We ran r2SCAN+rVV10 on the etch step (*Si)2(*SiH)Si(CH3) + HCl(g) → (*Si)2SiCl(CH3) + *SiH2 (HCl breaking the Si-Si dimer bond) on Si(100)-(2×1), with one H on each dimer atom (1.18 nm² cell) and found that its change in surface-normal dipole per cell at the TS vs. the pre-reaction surface (outward positive) is -0.47 e Å, its Hirshfeld atomic charge q(Cl) of the reacting atom at the TS is -0.24 e, its Hirshfeld atomic charge q(H) of the reacting atom at the TS is -0.03 e and its Δμ_z per cell (surface with adsorbed products − initial surface, z pointing out of the surface) is -0.10 e Å. When the etch step (*O)SiF3 + HCOOH(g) → *OH + SiF3(OCHO)(g) (HCOOH breaking the last Si-O back bond; once the site has reacted with 2 HF) on amorphous SiO2 with a surface OH concentration of 4.1 × 10¹⁴ cm⁻² (at the Si that starts bonded to F at 1.56, F at 1.57, F at 1.57 and O at 1.60 Å, whose 1.60 Å bond breaks, 1.45 nm² cell) is calculated with r2SCAN+rVV10 (remark: one patch of a glass that a learned potential made; one site of one small amorphous model; the surface is metastable, as it has a lower form), the outward dipole difference per cell, μ_final − μ_initial, between the surfaces after and before the step, with any gaseous product desorbed is 0.02 e Å. We ran r2SCAN+rVV10 on the etch step (*Ge)(*GeH)(*Si)Si(OH) + HF(g) → (*Ge)(*GeH)SiF(OH) + *SiH (HF breaking the Si-Si back bond) on Si0.5Ge0.5(100) with each Si–Ge dimer capped by OH at Si and H at Ge, alternating sides along the row (at the Si that starts bonded to O at 1.66, Si at 2.36, Ge at 2.40 and Ge at 2.47 Å, whose 2.36 Å bond breaks, 1.22 nm² cell) (remark: one random arrangement of the alloy) and found that its change in surface-normal dipole per cell at the TS vs. the pre-reaction surface (outward positive) is -0.10 e Å, its Hirshfeld atomic charge q(F) of the reacting atom at the TS is -0.23 e, its Hirshfeld atomic charge q(H) of the reacting atom at the TS is 0.00 e and its Δμ_z per cell (surface with adsorbed products − initial surface, z pointing out of the surface) is -0.09 e Å. When the etch step (*N)2(*NH)SiF + HF(g) → (*N)2SiF2···*NH2 (HF adding across the Si-N back bond (to *NH); biaxially strained by -2%) on β-Si3N4(0001) slab capped with 6.0 NH2/nm² and 6.0 NH/nm² (1.44 nm² cell) is calculated with r2SCAN+rVV10, the Δμ_z per cell (surface with adsorbed products − initial surface, z pointing out of the surface) is -0.15 e Å. We ran r2SCAN+rVV10 on the etch step (*Ge)2(*GeH)GeF + HF(g) + NH3(g) → (*Ge)2GeF2 + *GeH2 + NH3(g) (HF breaking the Ge-Ge dimer bond, with NH3 as the proton's relay) on (2×1) Ge(100) with one hydrogen atom chemisorbed on each atom of the surface dimers (1.28 nm² cell) and found that its outward dipole difference per cell, μ_final − μ_initial, between the surfaces after and before the step, with any gaseous product desorbed is -0.03 e Å.